compound  space group  method  remark  calculated energy gap [eV]
Sm6Mn3Sb4O6  Immm  hybrid DFT (HSE06)  4f levels left out  0.00
NiAs-type titanium monosulfide  -  r²SCAN+rVV10  -  0.00
Cs2HfF6 (cesium hexafluorohafnate)  P-3m1  hybrid DFT (HSE06)  -  9.57
Cs2HfO3  Cmcm  hybrid DFT (HSE06)  -  4.61